intermetallic Fe4Zn3 (I4/mmm) was studied in WC, where its density of states within about 0.2 eV of the Fermi level equals 0.825 states/eV per atom, its spin polarisation near the Fermi level equals -11.50 % and its largest spin moment on one atom equals 2.188 μB.
Within r²SCAN+SOC, the (100) face of intermetallic Ti3Pd7 (C2/m) (20.6 Å thick film) (remark: doubtful: the average over energy may be far from the value at the Fermi level itself, and can even change the other way) is found to have a density of states within about 0.2 eV of the Fermi level of 0.691 states/eV per atom.
Within PBEsol, Ti3WAl2C2 (P3m1) is found to have a density of states within about 0.2 eV of the Fermi level of 0.355 states/eV per atom, a shear modulus (Hill average) of 128.6 GPa, a Young's modulus (Hill average) of 306.9 GPa, an elastic constant C11 of 341.6 GPa, an elastic constant C12 of 78.10 GPa and an elastic constant C13 of 88.64 GPa.
Within r2SCAN, the (110) face of intermetallic Pt3Ag5 (P4/mmm) (9.9 Å thick film) is found to have a density of states within about 0.2 eV of the Fermi level of 0.601 states/eV per atom.
Within r2SCAN, the (100) face of intermetallic NbCu2 (I4/mmm) (4.1 Å thick film) is found to have a density of states within about 0.2 eV of the Fermi level of 0.868 states/eV per atom.
The (101) face of strontium rhodium arsenide (SrRh2As2) (I4/mmm) (15.2 Å thick film) was studied in r2SCAN, where its density of states within about 0.2 eV of the Fermi level equals 0.401 states/eV per atom.
A thin film exposing the (010) face of intermetallic VRh5 (about 11 Å thick, with palladium in place of the outermost rhodium) was studied in optB88-vdW, where its density of states within about 0.2 eV of the Fermi level equals 1.059 states/eV per atom.
Within PBEsol, the (100) face of intermetallic Pd3InSn (C2/m) (4.9 Å thick film) (remark: doubtful) is found to have a density of states within about 0.2 eV of the Fermi level of 0.638 states/eV per atom.
The (110) face of Heusler AlMnRh2 (8.4 Å thick film) was studied in r2SCAN, where its density of states within about 0.2 eV of the Fermi level equals 0.572 states/eV per atom, its spin polarisation near the Fermi level equals 26.37 % and its largest spin moment on one atom equals 4.211 μB.
The (311) surface of CaTl3 (Pm-3m) (5.7 Å film) was studied in r2SCAN (remark: doubtful), where its density of states within about 0.2 eV of the Fermi level equals 0.454 states/eV per atom.
Within WC, Nb5In2 (C2/m) is found to have a density of states within about 0.2 eV of the Fermi level of 0.924 states/eV per atom.
The (11-20) face of intermetallic MgIn6Sn2 (P-3m1) (7.8 Å thick film) was studied in optB88-vdW (remark: doubtful), where its density of states within about 0.2 eV of the Fermi level equals 0.401 states/eV per atom.